r²SCAN predicts that the Σ11 (441)/(-2-25)[1-10] asymmetric tilt grain boundary in diamond-cubic Si has a r_min(Si–Si) of 2.29 Å.

r²SCAN gives the (011) twin boundary in TiSi2 with the C54 structure (with a the shortest axis and c the longest) a min. Si-Si interatomic distance, d_min of 2.31 Å, a nearest-neighbor Si-Ti distance (shortest) of 2.48 Å and a min. Ti-Ti interatomic distance, d_min of 3.18 Å.